Computed values

At the HSE06 on r2SCAN geometries level, an In atom (neighbours O at 2.12, 2.15, 2.30, 2.31, 2.39 and 2.58 Å; H at 1.84 Å; nearest metal In at 3.14 Å; 1.84 Å from the defect) at interstitial H (charge -1; as H on metal; nearest metals In at 1.8 Å, In at 2.0 Å, In at 2.2 Å, In at 3.0 Å and In at 3.4 Å) in amorphous In2O3 (remark: such values missed their lab check, which had only other elements; a learned potential made the glass; usually not the lowest form at this charge; includes a lasting rearrangement of the glass; the sign means little, as η is near 1) shows a QCC C_Q for In-115 of 232 MHz and a ηQ of 0.94.